1. an O vacancy with added H near the interface of amorphous Al2O3 on amorphous InGa3Zn2O8, 2.6 Å into the amorphous InGa3Zn2O8 from interface 1: HSE (remark: one site in one model; one charge is only metastable; the glass itself may hold the carrier; the passivant doesn't stay bonded at the defect; includes a wider rearrangement of the stack; this method missed its lab check) +3/+2 CTL referenced to the VBM of amorphous InGa₃Zn₂O₈ 3.52 eV
2. near-interfacial V_O defect containing 2 added H atoms, a-HfO₂ on a-InGa₃Zn₂O₈, 0.2 Å deep in a-HfO₂, measured from interface 1: r²SCAN (remark: one site in one model; one charge is only metastable; the passivant doesn't stay bonded at the defect; the same calculation in HSE06 missed its lab check) +4/+2 CTL referenced to the VBM of amorphous InGa₃Zn₂O₈ 2.44 eV